compound	symmetry	system	functional	remark	result
Ge<sub>2</sub>Bi<sub>2</sub>S<sub>2</sub>Te<sub>3</sub>	R3m	-	rVV10	-	electron effective mass 0.22 m0
Cd2Hg4Se3S3	P1	-	PET-OMAD-S (machine-learned potential)	-	lowest Γ-point phonon frequency excluding acoustic modes (imaginary reported as negative) 20.38 cm-1
NbAu<sub>2</sub>	I4/mmm	-	PBEsol	-	lowest Γ-point phonon frequency excluding acoustic modes (imaginary reported as negative) 134.4 cm-1
AgHg<sub>2</sub>BSe<sub>4</sub>	Pmn2<sub>1</sub>	-	PBEsol	-	isotropic shear modulus μ (Hill approximation) 18.79 GPa; polycrystalline Young's modulus (Hill) 50.93 GPa; highest zone-center phonon frequency of the computed cell 565.3 cm-1; polycrystalline Poisson's ratio ν (Hill average) 0.355; longitudinal sound velocity v<sub>l</sub> (polycrystalline) 3.358 km s⁻¹; aggregate shear-wave velocity V<sub>S</sub> 1.592 km s⁻¹
KNaTeBr6	P312	-	r2SCAN	-	atomic volume 36.6 A^3/atom
Ti<sub>3</sub>Zn<sub>2</sub>CuGa<sub>6</sub>	C2/m	-	PET-OMat-S (machine-learned potential)	-	heat of formation -0.38 eV per atom
Al<sub>5</sub>AsSb<sub>4</sub>	I-4	pressure: 1 GPa	r2SCAN	-	calculated band gap 1.50 eV
Cs<sub>2</sub>K<sub>3</sub>NaH<sub>4</sub>Cl<sub>2</sub>	C2	-	r2SCAN	without LO-TO splitting	highest optical phonon frequency at Γ 934 cm-1
Ca<sub>2</sub>RhAgN	P4/mmm	-	LDA	-	atomic volume 18.0 A^3/atom
Ag2InGaSe2Te2	C2	+3% biaxial strain in the (001) plane	HSE06	-	atomic volume 30.6 A^3/atom
NaAgF<sub>6</sub>	R-3	-	PBEsol	-	heat of formation -1.31 eV per atom
Cr4N	Cmmm	at 7.5 GPa	mBEEF	-	atomic volume 9.9 A^3/atom